Computed values

## Nb2Ir2In in P4/mbm, (101) surface, 9.6 Å film
rev-vdW-DF2 results
average DOS within approximately ±0.2 eV of the Fermi level: 0.753 states/eV per atom

## Ni₄Cu₃Zn in I4/mmm, (100) face, 7.9 Å slab
HSE06 results
remark: doubtful
average DOS within approximately ±0.2 eV of the Fermi level: 0.403 states/eV per atom

## half-Heusler YbPtSb, (110) face, 4.6 Å slab
r²SCAN results
remark: doubtful
average DOS within approximately ±0.2 eV of the Fermi level: 4.272 states/eV per atom

## PtPd₄Bi in C2/m, (010) face, 8.5 Å slab
MS0 results
average DOS within approximately ±0.2 eV of the Fermi level: 0.995 states/eV per atom